According to HSE06, ordered Zn0.5Cd1.5TaN3 [No. 12] (remark: doubtful: it includes the strain energy of another functional's geometry) has an energy of mixing from Cd2TaN3 and Zn2TaN3 in the C2/m structure of 11.72 meV/atom.
At the PBEsol+U level, ZnCdTaN3 [C2/m] (remark: doubtful: it includes the strain energy of another functional's geometry) shows an energy of mixing from Cd2TaN3 and Zn2TaN3 in the C2/m structure of 18.25 meV/atom.